First-principles data

## GaAs:Tl (F-43m, [Tl] = 1.4×10²¹ cm⁻³, 6.25% of the Ga sublattice), periodic array of neutral dopants, at the undoped r2SCAN lattice, site symmetry -43m
DFT-r2SCAN results
remark: not checked against measurements
avg. NN bond length at the Tl atom: 2.629 Å
Tl off-centering distance: 0.00 Å
average distance from the original host atom to its nearest neighbors before substitution: 2.454 Å